First-principles data

SnSr2 in Pnma, No. 62 by AMSET without the carriers' screening of phonons (r²SCAN's bands fitted to HSE06's, with spin-orbit coupling) => electron mobility at 900 K (AMSET) 29 cm2/V·s, AMSET power factor at 900 K and optimal electron doping 15.0 μW/(cm K²), AMSET thermopower at n = 10¹⁹ cm⁻³ and T = 900 K -356 uV/K, zT_max (n-type, 900 K, assumed κ_lat) 0.79, AMSET-calculated n-type mobility at 900 K along the axis with the second-highest mobility 18 cm2/V·s, intrinsic electron–polar-phonon scattering rate at 900 K 150.9 per ps
SrBiO3 in R3 by AMSET without the carriers' screening of phonons (r²SCAN's bands fitted to HSE06's, with spin-orbit coupling) => electron mobility at 900 K (AMSET) 0.0 cm2/V·s, AMSET power factor at 900 K and optimal electron doping 0.4 μW/(cm K²), AMSET thermopower at n = 10¹⁹ cm⁻³ and T = 900 K -585 uV/K, zT_max (n-type, 900 K, assumed κ_lat) 0.03, AMSET-calculated n-type mobility at 900 K along the axis with the second-highest mobility 0.0 cm2/V·s, intrinsic electron–polar-phonon scattering rate at 900 K 2221.0 per ps
defect chalcopyrite In2CdTe4 by AMSET without the carriers' screening of phonons (r²SCAN's bands fitted to HSE06's, with spin-orbit coupling) => electron mobility at 900 K (AMSET) 53 cm2/V·s, AMSET power factor at 900 K and optimal electron doping 18.5 μW/(cm K²), AMSET thermopower at n = 10¹⁹ cm⁻³ and T = 900 K -314 uV/K, zT_max (n-type, 900 K, assumed κ_lat) 0.66, AMSET-calculated n-type mobility at 900 K along the axis with the second-highest mobility 62 cm2/V·s, intrinsic electron–polar-phonon scattering rate at 900 K 110.1 per ps
Hf3GeO8 in I-42m by AMSET without the carriers' screening of phonons (r²SCAN's bands fitted to HSE06's, with spin-orbit coupling) => electron mobility at 900 K (AMSET) 1 cm2/V·s, AMSET power factor at 900 K and optimal electron doping 3.9 μW/(cm K²), AMSET thermopower at n = 10¹⁹ cm⁻³ and T = 900 K -593 uV/K, zT_max (n-type, 900 K, assumed κ_lat) 0.32, AMSET-calculated n-type mobility at 900 K along the axis with the second-highest mobility 1 cm2/V·s, intrinsic electron–polar-phonon scattering rate at 900 K 956.2 per ps
ordered Mg0.8Cd0.2Se in Cmc2_1, No. 36, temperature: 900, bands: hse06, carriers: electrons, doping: 19 by AMSET without the carriers' screening of phonons (r²SCAN's bands fitted to HSE06's, with spin-orbit coupling) => electron mobility at 900 K (AMSET) 34 cm2/V·s, AMSET-calculated n-type mobility at 900 K along the axis with the second-highest mobility 34 cm2/V·s, relative contribution of polar optical phonons to electron scattering in the pure crystal at 900 K 96 %, intrinsic electron–polar-phonon scattering rate at 900 K 212.8 per ps, AMSET carrier mobility at an n-type doping level of 10¹⁹ cm⁻³ and T = 900 K 30 cm2/V·s, σ (AMSET, ne = 10¹⁹ cm⁻³, T = 900 K) 48 S/cm
MgGaO(BO3) in Pnma by AMSET without the carriers' screening of phonons (r²SCAN's bands fitted to HSE06's, with spin-orbit coupling) => electron mobility at 900 K (AMSET) 8 cm2/V·s, AMSET power factor at 900 K and optimal electron doping 2.0 μW/(cm K²), AMSET thermopower at n = 10¹⁹ cm⁻³ and T = 900 K -306 uV/K, zT_max (n-type, 900 K, assumed κ_lat) 0.15, AMSET-calculated n-type mobility at 900 K along the axis with the second-highest mobility 7 cm2/V·s, intrinsic electron–polar-phonon scattering rate at 900 K 500.7 per ps
Bi3SbO7 in P-1 by AMSET without the carriers' screening of phonons (r²SCAN's bands fitted to HSE06's, with spin-orbit coupling) => electron mobility at 900 K (AMSET) 1 cm2/V·s, AMSET power factor at 900 K and optimal electron doping 2.1 μW/(cm K²), AMSET thermopower at n = 10¹⁹ cm⁻³ and T = 900 K -477 uV/K, zT_max (n-type, 900 K, assumed κ_lat) 0.18, AMSET-calculated n-type mobility at 900 K along the axis with the second-highest mobility 1 cm2/V·s, intrinsic electron–polar-phonon scattering rate at 900 K 886.8 per ps
Al2SiTe in I-42d, No. 122 by AMSET without the carriers' screening of phonons (r²SCAN's bands fitted to HSE06's, with spin-orbit coupling) => electron mobility at 900 K (AMSET) 45 cm2/V·s, AMSET power factor at 900 K and optimal electron doping 39.3 μW/(cm K²), AMSET thermopower at n = 10¹⁹ cm⁻³ and T = 900 K -436 uV/K, zT_max (n-type, 900 K, assumed κ_lat) 1.47, AMSET-calculated n-type mobility at 900 K along the axis with the second-highest mobility 52 cm2/V·s, intrinsic electron–polar-phonon scattering rate at 900 K 73.3 per ps
RbMg4P3 in R-3m by AMSET without the carriers' screening of phonons (r²SCAN's bands fitted to HSE06's, with spin-orbit coupling) => electron mobility at 900 K (AMSET) 11 cm2/V·s, AMSET power factor at 900 K and optimal electron doping 14.3 μW/(cm K²), AMSET thermopower at n = 10¹⁹ cm⁻³ and T = 900 K -451 uV/K, zT_max (n-type, 900 K, assumed κ_lat) 0.79, AMSET-calculated n-type mobility at 900 K along the axis with the second-highest mobility 16 cm2/V·s, intrinsic electron–polar-phonon scattering rate at 900 K 344.4 per ps
ordered CdSe0.2S0.8 in R3m, No. 160 by AMSET without the carriers' screening of phonons (r²SCAN's bands fitted to HSE06's, with spin-orbit coupling) => electron mobility at 900 K (AMSET) 55 cm2/V·s, AMSET power factor at 900 K and optimal electron doping 4.3 μW/(cm K²), AMSET thermopower at n = 10¹⁹ cm⁻³ and T = 900 K -219 uV/K, zT_max (n-type, 900 K, assumed κ_lat) 0.30, AMSET-calculated n-type mobility at 900 K along the axis with the second-highest mobility 57 cm2/V·s, intrinsic electron–polar-phonon scattering rate at 900 K 161.2 per ps
SnCu2Tl2S4 in Ibam, No. 72 by AMSET without the carriers' screening of phonons (r²SCAN's bands fitted to HSE06's, with spin-orbit coupling) => electron mobility at 900 K (AMSET) 9 cm2/V·s, AMSET power factor at 900 K and optimal electron doping 2.9 μW/(cm K²), AMSET thermopower at n = 10¹⁹ cm⁻³ and T = 900 K -328 uV/K, zT_max (n-type, 900 K, assumed κ_lat) 0.22, AMSET-calculated n-type mobility at 900 K along the axis with the second-highest mobility 8 cm2/V·s, intrinsic electron–polar-phonon scattering rate at 900 K 448.0 per ps
ordered ZnSe0.75S0.25 in R3m, No. 160 by AMSET without the carriers' screening of phonons (r²SCAN's bands fitted to HSE06's, with spin-orbit coupling) => electron mobility at 900 K (AMSET) 72 cm2/V·s, AMSET power factor at 900 K and optimal electron doping 4.9 μW/(cm K²), AMSET thermopower at n = 10¹⁹ cm⁻³ and T = 900 K -214 uV/K, zT_max (n-type, 900 K, assumed κ_lat) 0.35, AMSET-calculated n-type mobility at 900 K along the axis with the second-highest mobility 73 cm2/V·s, intrinsic electron–polar-phonon scattering rate at 900 K 126.8 per ps
MgB4 in Pnma, No. 62, temperature: 900, bands: hse06, carriers: electrons, doping: 19 by AMSET without the carriers' screening of phonons (r²SCAN's bands fitted to HSE06's, with spin-orbit coupling) => electron mobility at 900 K (AMSET) 16 cm2/V·s, AMSET-calculated n-type mobility at 900 K along the axis with the second-highest mobility 14 cm2/V·s, relative contribution of polar optical phonons to electron scattering in the pure crystal at 900 K 97 %, intrinsic electron–polar-phonon scattering rate at 900 K 192.9 per ps, AMSET carrier mobility at an n-type doping level of 10¹⁹ cm⁻³ and T = 900 K 15 cm2/V·s, σ (AMSET, ne = 10¹⁹ cm⁻³, T = 900 K) 26 S/cm
ordered GaSe0.75S0.25 in P6_3mc, No. 186 by AMSET without the carriers' screening of phonons (r²SCAN's bands fitted to HSE06's, with spin-orbit coupling) => electron mobility at 900 K (AMSET) 26 cm2/V·s, AMSET power factor at 900 K and optimal electron doping 29.4 μW/(cm K²), AMSET thermopower at n = 10¹⁹ cm⁻³ and T = 900 K -466 uV/K, zT_max (n-type, 900 K, assumed κ_lat) 1.30, AMSET-calculated n-type mobility at 900 K along the axis with the second-highest mobility 30 cm2/V·s, intrinsic electron–polar-phonon scattering rate at 900 K 126.5 per ps
ordered Cd0.8Zn0.2Se in I-4, No. 82, temperature: 900, bands: hse06, carriers: electrons, doping: 19 by AMSET without the carriers' screening of phonons (r²SCAN's bands fitted to HSE06's, with spin-orbit coupling) => electron mobility at 900 K (AMSET) 97 cm2/V·s, AMSET-calculated n-type mobility at 900 K along the axis with the second-highest mobility 96 cm2/V·s, relative contribution of polar optical phonons to electron scattering in the pure crystal at 900 K 96 %, intrinsic electron–polar-phonon scattering rate at 900 K 122.4 per ps, AMSET carrier mobility at an n-type doping level of 10¹⁹ cm⁻³ and T = 900 K 80 cm2/V·s, σ (AMSET, ne = 10¹⁹ cm⁻³, T = 900 K) 129 S/cm
Mg2ZnSeS2 in Cmc21 by AMSET without the carriers' screening of phonons (r²SCAN's bands fitted to HSE06's, with spin-orbit coupling) => electron mobility at 900 K (AMSET) 33 cm2/V·s, AMSET power factor at 900 K and optimal electron doping 3.8 μW/(cm K²), AMSET thermopower at n = 10¹⁹ cm⁻³ and T = 900 K -253 uV/K, zT_max (n-type, 900 K, assumed κ_lat) 0.27, AMSET-calculated n-type mobility at 900 K along the axis with the second-highest mobility 34 cm2/V·s, intrinsic electron–polar-phonon scattering rate at 900 K 202.3 per ps
ZnWO4 in P2/c by AMSET without the carriers' screening of phonons (r²SCAN's bands fitted to HSE06's, with spin-orbit coupling) => electron mobility at 900 K (AMSET) 1 cm2/V·s, AMSET power factor at 900 K and optimal electron doping 1.7 μW/(cm K²), AMSET thermopower at n = 10¹⁹ cm⁻³ and T = 900 K -484 uV/K, zT_max (n-type, 900 K, assumed κ_lat) 0.15, AMSET-calculated n-type mobility at 900 K along the axis with the second-highest mobility 1 cm2/V·s, intrinsic electron–polar-phonon scattering rate at 900 K 800.2 per ps
Bi2BaO6 in P-31m, No. 162 by AMSET without the carriers' screening of phonons (r²SCAN's bands fitted to HSE06's, with spin-orbit coupling) => electron mobility at 900 K (AMSET) 5 cm2/V·s, AMSET power factor at 900 K and optimal electron doping 1.8 μW/(cm K²), AMSET thermopower at n = 10¹⁹ cm⁻³ and T = 900 K -336 uV/K, zT_max (n-type, 900 K, assumed κ_lat) 0.15, AMSET-calculated n-type mobility at 900 K along the axis with the second-highest mobility 6 cm2/V·s, intrinsic electron–polar-phonon scattering rate at 900 K 607.4 per ps
ScGaO3 in Pnma by AMSET without the carriers' screening of phonons (r²SCAN's bands fitted to HSE06's, with spin-orbit coupling) => electron mobility at 900 K (AMSET) 6 cm2/V·s, AMSET power factor at 900 K and optimal electron doping 1.5 μW/(cm K²), AMSET thermopower at n = 10¹⁹ cm⁻³ and T = 900 K -325 uV/K, zT_max (n-type, 900 K, assumed κ_lat) 0.13, AMSET-calculated n-type mobility at 900 K along the axis with the second-highest mobility 6 cm2/V·s, intrinsic electron–polar-phonon scattering rate at 900 K 484.8 per ps
perovskite WLaN3 by AMSET without the carriers' screening of phonons (r²SCAN's bands fitted to HSE06's, with spin-orbit coupling) => electron mobility at 900 K (AMSET) 5 cm2/V·s, AMSET power factor at 900 K and optimal electron doping 17.5 μW/(cm K²), AMSET thermopower at n = 10¹⁹ cm⁻³ and T = 900 K -524 uV/K, zT_max (n-type, 900 K, assumed κ_lat) 0.92, AMSET-calculated n-type mobility at 900 K along the axis with the second-highest mobility 5 cm2/V·s, intrinsic electron–polar-phonon scattering rate at 900 K 237.5 per ps
SnMg2SiP4 in I-4, No. 82, temperature: 900, carriers: electrons, doping: 19 by AMSET, without screening, in r²SCAN with spin-orbit coupling => electron mobility at 900 K (AMSET) 23 cm2/V·s, AMSET thermopower at n = 10¹⁹ cm⁻³ and T = 900 K -449 uV/K
MgZn4Te5 in P3m1 by AMSET without the carriers' screening of phonons (r²SCAN's bands fitted to HSE06's, with spin-orbit coupling) => electron mobility at 900 K (AMSET) 91 cm2/V·s, AMSET power factor at 900 K and optimal electron doping 14.2 μW/(cm K²), AMSET thermopower at n = 10¹⁹ cm⁻³ and T = 900 K -243 uV/K, zT_max (n-type, 900 K, assumed κ_lat) 0.47, intrinsic electron–polar-phonon scattering rate at 900 K 81.8 per ps, relative contribution of polar optical phonons to electron scattering in the pure crystal at 900 K 90 %
AlScO3 in P6_3cm, No. 185, temperature: 900, carriers: electrons, doping: 19 by AMSET, without screening, in r²SCAN with spin-orbit coupling => electron mobility at 900 K (AMSET) 0.0 cm2/V·s, AMSET thermopower at n = 10¹⁹ cm⁻³ and T = 900 K -653 uV/K, AMSET power factor at 900 K and optimal electron doping 1.8 μW/(cm K²)
ordered MgTe0.25Se0.75 in R3m, No. 160 by AMSET without the carriers' screening of phonons (r²SCAN's bands fitted to HSE06's, with spin-orbit coupling) => electron mobility at 900 K (AMSET) 37 cm2/V·s, AMSET power factor at 900 K and optimal electron doping 3.9 μW/(cm K²), AMSET thermopower at n = 10¹⁹ cm⁻³ and T = 900 K -245 uV/K, zT_max (n-type, 900 K, assumed κ_lat) 0.28, AMSET-calculated n-type mobility at 900 K along the axis with the second-highest mobility 38 cm2/V·s, intrinsic electron–polar-phonon scattering rate at 900 K 191.4 per ps